compound & space group & system & theory & remark & result \\
\hline
CoNi$_3$GeSi$_3$ & R3, No. 146 & +1.5% (0001) biaxial strain & LDA & - & theoretical electronic band gap 0.00 eV \\
Zr$_2$SnS$_6$ (zirconium tin sulfide) & P-3m1, No. 164 & -3.6% (0001) biaxial strain & r²SCAN+D3(BJ) & - & hole conductivity effective mass (directional harmonic mean) 0.392 m0; strain-induced change in total energy 33.91 meV atom⁻¹; mean in-plane normal stress in the tension-positive convention -6.955 GPa \\
SrCuSeF & P4/nmm, No. 129 & +1.5% (001) biaxial strain & r2SCAN & doubtful & hole conductivity effective mass (directional harmonic mean) 0.793 m0 \\
NbMoCo4 & F-43m & - & vdW-DF2 & - & near-Fermi-level density of states (DOS, window half-width ≈ 0.2 eV) 2.056 states/eV per atom \\
HfZr5N6 & P-62m & - & TM & - & E$_f$ -1.54 eV/atom \\
zinc-blende BeS & F-43m, No. 216 & - & LDA (VWN) & - & conduction-band effective mass 0.36 m0 \\
Y$_2$Nb$_2$CSi$_2$ & C2/m, No. 12 & - & PET-OMat-S (machine-learned potential) & - & E$_f$ -0.63 eV/atom \\
Ta3Ru4Zn & R-3m & - & N12 & - & V/N 14.9 Å³ per atom \\
Hf$_3$Cr$_2$C$_2$N$_3$ & I4mm, No. 107 & - & M06-SX & - & theoretical electronic band gap 0.00 eV \\
PbAg2GeO4 & I222 & - & SCAN0 & - & theoretical lowest direct bandgap 3.371 eV \\
Pd-Ni-Al compound PdNi$_2$Al & P4/mmm, No. 123 & - & r2SCAN & - & V/N 12.2 Å³ per atom \\
CsIF$_6$ & R-3m, No. 166 & - & PET-MAD-S 1.6 (machine-learned potential) & - & Hill-averaged shear modulus G$_H$ 6.08 GPa; VRH Young's modulus 15.83 GPa; elastic modulus C$_{11}$ 25.99 GPa; elastic modulus C$_{12}$ 9.32 GPa; elastic modulus C$_{13}$ 8.28 GPa; elastic modulus C$_{33}$ 18.44 GPa \\
Ta$_2$Mn$_4$GeSi & P4/mmm, No. 123 & - & LDA & - & magnetization M 0.00 μB/atom \\
C$_7$H$_5$F$_2$NO & P2$_1$, No. 4 & at 4 GPa & rVV10 & - & lowest zone-center optical phonon frequency (negative if imaginary) 76.73 cm^-1 \\
Ti$_2$ReSSe$_5$ & Cm, No. 8 & - & r²SCAN+D3(BJ) & - & average of the 6 shortest interatomic distances from the Ti site 2.533 Å \\
Zr$_4$WN$_4$ (zirconium tungsten nitride) & I4/m, No. 87 & - & PBEsol & - & E$_f$ -1.59 eV/atom \\
SbNi$_2$GaO$_6$ & R3, No. 146 & - & r2SCAN & - & a-axis lattice constant 5.100 Å; lattice constant c 13.65 Å; crystallographic density D$_x$ 6.558 g/cm3; mean nearest-neighbor separation 1.966 Å \\
alpha′-CoFe & - & - & PBEsol & doubtful & total energy with respect to the C2/m structure -121.2 meV atom⁻¹ \\
Bi$_2$O$_3$ (bismuth oxide) & P-42$_1$c, No. 114 & +1% (001) biaxial strain & PBEsol & - & conduction-band effective mass 0.31 m0 \\
Hf$_3$VCo$_2$Ge$_3$ (hafnium vanadium cobalt germanide) & Amm2, No. 38 & - & rSCAN & doubtful: it includes the strain energy of another functional's geometry & E$_f$ -0.59 eV/atom \\
HfAgSi$_2$ (hafnium silver silicide) & P4/nmm, No. 129 & - & HSE06 & - & V/N 16.7 Å³ per atom \\
C$_{26}$H$_{12}$Cl$_4$GaS$_{14}$ & P2$_1$/m, No. 11 & - & r²SCAN+rVV10 & doubtful: it includes the strain energy of another functional's geometry & E$_f$ -0.05 eV/atom \\
Rh-Co compound Rh$_3$Co$_5$ & Pmm2, No. 25 & - & PBEsol & - & a-axis lattice constant 2.589 Å; length of lattice vector b 8.201 Å; lattice constant c 4.414 Å; crystallographic density D$_x$ 10.69 g/cm3; mean nearest-neighbor separation 2.480 Å \\
RbAgC$_2$ (rubidium silver carbide) & P4$_2$/mmc, No. 131 & - & r²SCAN+rVV10 & doubtful: it relaxed to a cell whose proportions differ from the given one's by over 8% & conduction-band effective mass 0.38 m0 \\